First-principles data

crystal	space group	case	theory	remark	net magnetic moment [μB per atom]
FeCO3	R-3c	on the lattice of CoCO3	LDA	-	0.80
TiCrN2	P4/mmm	-	optB86b-vdW	-	0.60
VSe2	-	2D form, +3% uniaxial strain along a shortest lattice vector	GGA-PBE	-	0.27
NbCo2Pt	P4/mmm	-2% uniaxial strain along [110]	GGA-PBEsol	-	0.18
Li2CrO2	P-3m1	-	GGA-PBEsol	-	0.79
VO	R-3m	-	mBJ	-	0.00
Ba2HgFeS4	P4/mmm	-0.5% biaxial strain in the (110) plane	GGA-PBE	-	0.40
C14 TiMn2	-	-2.4% biaxial strain in the (0001) plane	GGA-PBEsol	-	0.00
CoPtPdNi	Pmmm	-	GGA-PBEsol	-	0.84
MnCuTe2	P-3m1	-	GGA-PBE	-	1.00
WCo3PtNi3	P-4m2	-	vdW-DF-cx	-	0.39
KCrS2	R-3m	-3.6% biaxial strain in the (0001) plane	B3LYP	-	0.75
CoCu	Pm-3m	-	r²SCAN	-	0.90
MnNiP	P-62m	-	LDA	-	0.81
HfVS4	-	2D form	GGA-PBE	-	0.17
RuFe2Pd	P4/mmm	at 8 GPa	GGA-PBE	doubtful	0.00
CdCl2-type NiCl2	-	+2% biaxial strain in the (0001) plane, other dimensions held	r²SCAN	-	0.67
Rb2KFe2O4	Cmcm	-	r²SCAN	-	0.11
Fe5Mn3	Im-3m	-	GGA-PBE	-	1.72
TiFePd	Imma	-	GGA-PBE	doubtful	0.40
Mn5CdTe	P4/mmm	-	r²SCAN	-	0.00
CrNi3	R-3m	-1.2% biaxial strain in the (0001) plane	GGA-PBE	-	0.30
Ca2CuFeO4	P4/mmm	+1.2% biaxial strain in the (001) plane	GGA-PBEsol	-	0.40
CoBiSbTe4	-	sheet	GGA-PBEsol	-	0.15